First-principles data

transition-state theory on r²SCAN+rVV10 run on amorphous HfO2 with 6.7 OH per nm², Hf(NO3)4 adsorbed on a full inhibitor layer of aniline (bound by aniline + OH* → C6H6N* + H2O; 4.2 per nm²), less one molecule per cell,, 1.19 nm² cell, gas at 10 Pa (remark: not checked against measurements; one patch of a glass that a learned potential made; with estimated vibrations) finished: log10 of the equilibrium fractional coverage of the molecular (non-dissociated) precursor state at 250 °C, ignoring its reactions = -6.8
r²SCAN+rVV10 run on pristine TiN(100), reaction Mo(cht)(CO)3 → C10H7MoO3* + H* (by C-H scission, on the surface's metal atoms; Mo(cht)(CO)3 = tricarbonyl(cycloheptatriene)molybdenum) at a full inhibitor layer of 3-hexyne (bound by hexyne → C6H9* + ½ H2; 2.8 per nm²), less one molecule per cell,, in-plane cell area 1.78 nm² (remark: not checked against measurements; other bonds change too) finished: reaction energy from the separated reactants to the adsorbed products = -0.08 eV